{"compound": "Pb4Hg2SeTe5", "space_group": "Cm", "method": "DFT-PBEsol", "calculated E_gap [eV]": 0.23}
{"compound": "LiNbO3-type ZnSnO3", "space_group": "R3c", "system": "+1.2% uniaxial strain along [1-100]", "method": "DFT-HSE06", "calculated Eg^dir [eV]": 3.097, "hole effective mass (harmonic mean over directions) [m_e]": 2.601, "E_strained − E_unstrained [meV atom⁻¹]": 1.156, "σ (uniaxial, tension positive) [GPa]": 2.892, "experiment": "unstrained ZnSnO3 (R3c): band gap = 3.4 eV"}
{"compound": "potassium tetrahydridozincate", "space_group": "I4/mmm, No. 139", "method": "DFT-PBEsol", "remark": "doubtful", "hole effective mass (harmonic mean over directions) [m_e]": 0.413}
{"compound": "AgCu₂PO₄", "space_group": "I-42m, No. 121", "method": "DFT-r2SCAN", "volumetric mass density [g/cm³]": 5.827, "mean nearest-neighbour distance [Å]": 1.796, "unit-cell parameter a [Å]": 5.030, "c lattice constant [Å]": 7.434, "mean distance between the oxygen site and the 4 closest atoms [Å]": 2.047}